DFT results

rVV10 gives SnHfS4 (space group P-3m1) (1:1 superlattice) a calculated E_g of 0.88 eV.
HSE predicts that SnMo5 (space group Cmmm) (remark: doubtful: it includes the strain energy of another functional's geometry) has an E_f of 0.18 eV/atom.
LAK predicts that In4As3Bi (space group P-43m) has a volume of 32.7 A^3/atom.
HISS gives CaGeN (space group P4/nmm) (+2% uniaxial strain along [001]) a volume of 15.8 A^3/atom.